DFT results

According to RPBE, Si diffusion along the Σ13 (510)[001] symmetric tilt grain boundary in fcc Al (remark: the same calculation in r2SCAN missed its lab check) has a migration barrier of the pair of substitutional Si and a vacancy on Al sites (along [001]) of 0.38 eV and a migration barrier of the pair of substitutional Si and a vacancy on Al sites (along [1-50]) of 1.03 eV.